KNaFeF4 (space group I4mm), at 12 GPa by PBEsol -> volume change -15.66 %
La2FeAlO6 (space group P4/mmm, tetragonal), at 10 GPa by PBE -> volume change -4.618 %
ZrPd4AuZn2 (space group R-3m, rhombohedral), at 5 GPa by PBE -> volume change -3.276 %
trigonal tellurium (space group P3_121, trigonal), at 1.5 GPa by PBE+D3(BJ) -> volume change -3.883 %
PbMg3S4 (space group R3m, rhombohedral), at 3 GPa by PBEsol -> volume change -5.236 %
Y2CdSe4 (space group P3m1), at 1.5 GPa by PBEsol -> volume change -3.192 %
HgSiBi2 (space group P3m1, trigonal), at 1.5 GPa by PBEsol -> volume change -3.413 %
PdAuAgBi (space group R-3m), at 10 GPa by PBE -> volume change -7.824 %
TaVSe5 (space group I4mm, tetragonal), at 1 GPa by PBEsol -> volume change -2.172 %
hcp cadmium metal (space group P6_3/mmc, hexagonal), at 1.5 GPa by PBEsol -> volume change -2.491 %
paraelectric LiNbO3 (space group R-3c), at 8 GPa by PBEsol -> volume change -4.551 %
Ga3PAs2 (space group P3m1, trigonal), at 2 GPa by PBE -> volume change -2.806 %